First-principles data

We ran LAK on r2SCAN geometries on an O atom (bonded to 2 In and 2 Zn; 2.80 Å from the defect) at an O vacancy (charge 0; the missing O was bonded to 2 In and 2 Zn; nearest metals In at 1.7 Å, Zn at 2.2 Å, In at 2.4 Å, Zn at 2.6 Å and Zn at 3.3 Å) in a-In-Zn-O (cation ratio In:Zn = 2:1) (remark: such values missed their lab check; a learned potential made the glass) and found that its quadrupole coupling C_Q of ¹⁷O is -2.38 MHz. We ran HSE06 ΔSCF on an O atom (bonded to 2 Si at 1.65 to 1.66 Å with an angle of 137°; 2.4 Å from the defect's centre; 0.1 Å into the Si from the Si/SiO2 interface at the channel's upper face) at a Si dangling bond (backed by two Si and one O) with added Br (charge 0; 0.2 Å into the Si from the Si/SiO2 interface at the channel's upper face) in a stack of HfO2/SiO2 bilayer on (001) silicon (remark: atoms' shifts narrowly missed their lab check; one small model of the interface) and found that its core-level O 1s binding-energy shift (relative to the same atom without the defect) is 0.18 eV. We ran DFT-HSE06 on Cr-doped polar orthorhombic ZrO2 (Pca2₁) with Cr on 6.25% of cation sites and charge-compensating vacancies on 1.56% of O sites (stress-free, one quasi-random Zr30Cr2O63 cell, single domain, axis 1 the long one and 3 along the polarization as counted from fluorite) (remark: not checked against measurements) and found that its elastic constant C11 is 314 GPa, its elastic constant C22 is 388 GPa, its elastic constant C33 is 372 GPa, its elastic constant C23 is 126 GPa, its elastic constant C13 is 89 GPa and its elastic constant C12 is 126 GPa. We ran DFT-PBEsol on the band of the Si-H stretch of SiH2 bonded to two O (2 modes per cell) at the reacting site after the step O-H* + O-SiH3* → (O)2SiH2* + H2 (earlier: SiH3(NiPr2) binds at O-H and loses NiPr2 as HNiPr2) on OH-terminated amorphous SiO2 (4.1 OH nm⁻²) (1.5 nm² cell) (remark: one small patch, and a learned potential made the glass; the product may have lower forms) and found that its mean length of the stretching bonds is 1.489 Å. When the reaction Mo((CH3)3CN)* + O* → Mo(CH3C(CH2)(CH3)N)* + OH* on Mo(111) is calculated with r2SCAN+rVV10//rev-vdW-DF2 (remark: the same calculation in rev-vdW-DF2 missed its lab check), the activation barrier from the separately adsorbed reactants is 1.16 eV. We ran B2GP-PLYP-D3(BJ)//ωB97X-D3(BJ) on the appearance of H⁺ from gaseous Ti(O)H2 under electron impact (co-products: Ti(O)H + 2 e⁻) (remark: not checked against measurements) and found that its thermochemical threshold energy at 0 K is 16.27 eV. When Al_W in free-standing monolayer 2H-WS2 is calculated with r2SCAN+rVV10 (remark: not checked against measurements), the formation energy when neutral (from fcc Al and bcc W) is 3.00 eV. We ran r2SCAN+rVV10 on the reaction H* + H* → H2(g) (recombinative desorption; both atoms leave one Ge atom) with both atoms from the first of two neighbouring top atoms that aren't dimerised (GeH-H and GeH-H) on Ge(001)-(2×1)-H surface (2.56 nm² cell) and found that its zero-point correction to the activation barrier is -0.11 eV and its zero-point correction to the reaction energy (to the separated products) is -0.13 eV. We ran r2SCAN-D4//PBE0-D3(BJ) on the gas-phase reaction Si2Cl6 → SiCl4 + SiCl2 (remark: the same calculation in ωB97M-V missed its lab check on main-group barriers) and found that its activation enthalpy at 298 K (one step) is 190.5 kJ/mol. When C on S's site next to C on S's site in 2H-MoS2 (P63/mmc) (2H polytype, at the measured lattice, charge -2, atom: C with 1 C at 1.66 Å and 3 Mo at 2.03 Å, part of the defect) is calculated with PBEsol ΔSCF on r2SCAN geometries (remark: such values missed their lab check), the core-level C 1s binding-energy shift (relative to C on S's site at charge -2) is 0.61 eV. We ran transition-state theory on optB88-vdW//r2SCAN+rVV10 on the reaction [C5H7O2]* + Ru(tmm)(CO)3 → [C5H7O2]Ru(tmm)(CO)2* + CO (Ru(tmm)(CO)3 = tricarbonyl(trimethylenemethane)ruthenium) at a full inhibitor layer of acetylacetone (enol) (bound by Hacac → C5H7O2* + ½ H2; 3.4 per nm²), less one molecule per cell, on clean TiN (100) facet (1.78 nm² cell, gas at 10 Pa) (remark: not checked against measurements; a structure isn't fully relaxed; from a constrained structure, not a true saddle; with estimated vibrations) and found that its log10 of the reaction probability per collision (250 °C) is -24.8. When a single Pd adatom at a densely packed step edge of W(110) is calculated with r2SCAN+rVV10 (remark: this method missed its lab check on barriers; the slab's magnetism may be an artefact), the hopping barrier on the upper terrace is 0.524 eV, the hopping barrier along the step's foot is 0.356 eV, the barrier for descending the step by a hop, from its upper edge is 0.771 eV and the Ehrlich-Schwoebel barrier by a hop (descent saddle less terrace saddle) is 0.404 eV. We ran DFT-r2SCAN on an extra H atom in amorphous MoN (in one cell, at the highest saddle of the easiest endless path, with nearby atoms Mo 1.70, Mo 1.76, Mo 1.78, N 1.92 Å away) (remark: a learned potential made the glass) and found that its imaginary vibrational frequency of H in the fixed host (lowest of three modes) is 554 cm⁻¹, its vibrational frequency of H in the fixed host (middle of three modes) is 1720 cm⁻¹ and its vibrational frequency of H in the fixed host (highest of three modes) is 2086 cm⁻¹. When an O vacancy defect (VO) in rutile titanium dioxide (charge 0, spin 1, about C1 symmetry, nucleus: Ti with 6 O at 2.00 to 2.03 Å, with the most spin) is calculated with DFT-HSE06 (remark: hardly checked against measurements for such a metal; much of the isotropic part may be the PAW potential's error; the orbital term is left out, and may be large), the isotropic ⁴⁷Ti hyperfine coupling a is 14.9 MHz. When a Ga atom (bonded to 4 O at 1.80 to 1.89 Å) in amorphous indium gallium zinc oxide with an atomic ratio of In:Ga:Zn = 1:1:2 (defect-free, quenched sample 3) is calculated with r2SCAN with semicore states (remark: such values missed their lab check; a learned potential made the glass), the quadrupole coupling C_Q of ⁷¹Ga is 17.5 MHz. We ran rev-vdW-DF2 on PH2 surface species on a Mo5Si3(110) slab with silicon termination and found that its net Bader charge on the adsorbate is -0.28 e, its work function change on adsorption (one adsorbate per 1.01 nm²) is -0.26 eV and its highest harmonic wavenumber of the adsorbate is 2314 cm-1. We ran DFT-r2SCAN on an O atom (bonded to 1 In and 3 Zn; to 1 In and 4 Zn without the defect; 3.40 Å from the defect) at an O vacancy holding one H (charge -1; as H on metal; the missing O was bonded to 4 Zn; nearest metals Zn at 1.3 Å, Zn at 1.7 Å, Zn at 1.7 Å, Zn at 2.8 Å and In at 3.3 Å) in a-In-Zn-O (cation ratio In:Zn = 1:3) (remark: such values missed their lab check; a learned potential made the glass; it may ionize in a larger cell; metals trap two of the electrons, and in HSE06 such forms are almost never as stable as charge +1; includes a lasting rearrangement of the glass) and found that its quadrupole coupling C_Q of ¹⁷O is 5.22 MHz and its field-gradient asymmetry η is 0.34. We ran DFT-HSE06 on wurtzite-type ZnO with cadmium substituted on 16.7% of the cation sites (stress-free, one quasi-random Zn40Cd8O48 cell, single domain) (remark: the same calculation in r2SCAN+rVV10 missed its lab check) and found that its piezoelectric constant d33 is 12.2 pm/V, its piezoelectric constant d31 is -5.8 pm/V, its piezoelectric constant d15 is -11.6 pm/V and its piezoelectric constant d33,f of a clamped film (along c) is 6.18 pm/V. When wurtzite GaN with Ca on 25% of the cation sites and Zr on 25% of the cation sites (stress-free, one quasi-random Ga24Ca12Zr12N48 cell) is calculated with r2SCAN+rVV10, the density is 4.944 g/cm³, the effective polar phonon frequency (perpendicular to c) is 479 cm-1 and the effective polar phonon frequency (along c) is 401 cm-1. We ran HSE06 ΔSCF on a Si atom (bonded to 4 N at 1.69 to 2.03 Å; 2.9 Å from the defect's centre; 5.2 Å into the amorphous Si3N4 from the interface) at an N vacancy (charge +1; 5.8 Å into the amorphous Si3N4 from the interface) in a stack of SiO2 on Si3N4 (remark: atoms' shifts narrowly missed their lab check; one small model of the interface; atoms move off their sites; the frozen core made Si's shifts 12% too large in test molecules) and found that its core-level Si 2p binding-energy shift (relative to the same atom without the defect) is 0.66 eV. We ran r2SCAN+rVV10 with HSE06 band edges on interstitial Mo in trigonal Te (P3121) (remark: a lower state may be missing; this method missed its lab check) and found that its lowest stable charge is 0.00 e. We ran harmonic transition-state theory on optB88-vdW//rev-vdW-DF2 on the reaction RhCl(PF3)2* + AlI3* → Rh(PF3)2* + AlClI3* on Al/Rh-terminated RhAl(110) (remark: the same calculation in rev-vdW-DF2 missed its lab check on barriers; only an estimate, as no saddle converged; further bonds break past the saddle) and found that its log10 of the forward rate constant in s⁻¹ (200 °C, per site at unit coverages) is 9.2, its log10 of the forward rate constant in s⁻¹ (300 °C, per site at unit coverages) is 9.8, its log10 of the forward rate constant in s⁻¹ (400 °C, per site at unit coverages) is 10.2 and its log10 of the backward rate constant in s⁻¹ (300 °C, per site at unit coverages) is 5.7. When the reaction MoCp2H2 → C10H11Mo* + H* (by C-H scission; MoCp2H2 = bis(cyclopentadienyl)dihydridomolybdenum) on bare Ru(0001) (1.01 nm² cell, gas at 10 Pa) is calculated with transition-state theory on rev-vdW-DF2//r2SCAN+rVV10 (remark: this method missed its lab check on sticking probabilities; assumes that the H is carried off; crowded by its periodic images; the adsorbed molecule has a nearly broken bond), the log10 of the net rate per site in s⁻¹, ignoring competing reactions (150 °C) is 4.0, the log10 of the net rate per site in s⁻¹, ignoring competing reactions (250 °C) is 4.2, the log10 of the net rate per site in s⁻¹, ignoring competing reactions (350 °C) is 4.1 and the log10 of the net rate per site in s⁻¹, ignoring competing reactions (450 °C) is 4.1. When SiH3Cl(ads) → SiH3(ads) + Cl(ads) on NiSi(010) (Ni/Si termination, b < a < c) is calculated with harmonic transition-state theory on RPBE//rev-vdW-DF2 (remark: a pose with a barely broken bond is lower), the log10 of the backward rate constant in s⁻¹ (300 °C, per site at unit coverages) is 4.8.